{"formula": "pristine (001) facet of C54-type TiSi₂", "case": "surface Si atom (bonded to 2 Si and 4 Ti, and to O of the adsorbate; level with the adsorbate-free surface's top heavy atom) beside intact adsorbed O2, adsorbate coverage of 0.64 per nm²", "xc": "r²SCAN+rVV10", "remark": "the thin slab distorts; the surface is metastable, as it has a lower form; at best metastable, as a reacted form is lower", "shortest bond length Si-Si [Å]": 2.54, "longest bond length Si-Si [Å]": 2.56, "shortest bond length Si-Ti [Å]": 2.60, "longest bond length Si-Ti [Å]": 2.88, "bond length Si-O (to the adsorbate) [Å]": 1.73}